We ran DFT (PBEsol) on the hafnium zirconium niobium oxide HfZr2NbO8 in No. 115 ((110) plane strained biaxially by +1.5%) and found that its calculated band gap is 0.0 eV.
We ran LAK on Pb2ZrTiO6 (PZT 50/50) in No. 123 (same cell size and shape as Ba2ZrTiO6) and found that its calculated band gap is 2.1 eV.
We ran DFT (PBEsol) on the potassium magnesium bismuth hydride KMgBiH6 in No. 156 and found that its calculated band gap is 2.0 eV.
We ran rev-vdW-DF2 on NaN3 (sodium azide) in No. 12 and found that its calculated band gap is 4.0 eV.